| Formula | Symmetry | Case | Method | CBM effective mass [m₀] |
|---|---|---|---|---|
| Lu2C2N4O | C2/c | using the La2C2N4O cell parameters | r²SCAN | 1.12 |
| Zn2OCl2 | Fddd | under uniaxial strain of +1% in the [001] direction | GGA-PBEsol | 0.29 |